[DFT (r2SCAN)] regular Hf atom (as a self-trapping site) near the interface of La-doped HfO2/SiO2 on Si(001), 3.9 Å into the amorphous HfO2 from interface 2, the first interface of SiO2 with HfO2, at a site bonded to 5 O, Fermi level at the VBM of Si (remark: one site in one model; not checked against measurements): formation energy from the neutral site as built, charge 0 = 0.00 eV